Simulation summary

- interstitial O in amorphous InGaZnO4 (cooled at 270 K/ps), at a site where it rests at charge 0 as a peroxide ion, with O bonded to Ga at 1.95 Å, Zn at 2.02 Å, and O bonded to Zn at 1.95 Å, In at 2.15 Å: HSE06 (remark: a learned potential made the glass; not checked against measurements, and a related check on crystals missed; the RPA puts such levels lower in energy; one site in one model) transition level (0/2-) below E$_c$ 0.99 eV